BiInTe in No. 164 by HSE06 with spin-orbit coupling -> SOC-induced band gap narrowing (HSE06) 0.00 eV, HSE06 band gap without SOC 0.00 eV